DFT results

tetragonal Al₃NiPt₄Y₂ (space group P4̄m2, tetragonal), neutral Pt monovacancy (V_Pt) (site 3 of 3), 30-site supercell, all Δμ = 0 relative to the elemental phases by DFT-r2SCAN -> formation energy E_f 2.8 eV